At the PET-OMat-S (machine-learned potential) level, the (010) surface of La₆SbTe₃S₂ in C2/m (13.0 Å film) shows a surface energy per unit area of 0.75 J m⁻².
At the hybrid DFT (HSE06) level, the (100) surface of MgHf2In3 in Cmmm (4.2 Å film) (remark: doubtful: it includes the strain energy of another functional's geometry) shows a surface energy per unit area of 1.50 J m⁻².
At the DFT (PBEsol) level, the (101) surface of Ta4PtNi in P4/mcc (3.9 Å film) shows a surface energy per unit area of 2.81 J m⁻².
According to hybrid DFT (HSE06), the (0001) surface of BaMo₃Te₃ in P6₃/m (9.1 Å film) (remark: doubtful: it includes the strain energy of another functional's geometry) has a surface energy per unit area of 0.69 J m⁻².
According to DFT (r2SCAN), the (101̄0) surface of Sc₃ZnGa₃Ge₂ in P6̄2m (11.8 Å film) has a surface energy per unit area of 1.02 J m⁻².
At the vdW-DF3-opt1 level, the (100) surface of CaAg₂Zn₂ in I4/mmm (8.2 Å film) (remark: doubtful: it includes the strain energy of another functional's geometry) shows a surface energy per unit area of 0.96 J m⁻².
According to HISS, the (100) surface of RbCl₂ in I4/mmm (11.2 Å film) (remark: doubtful: it includes the strain energy of another functional's geometry) has a surface energy per unit area of 0.25 J m⁻².
According to WC, the (101̄0) surface of Sc₃PdAl₃Si₂ in P6̄2m (5.7 Å film) (remark: doubtful: it includes the strain energy of another functional's geometry) has a surface energy per unit area of 1.65 J m⁻².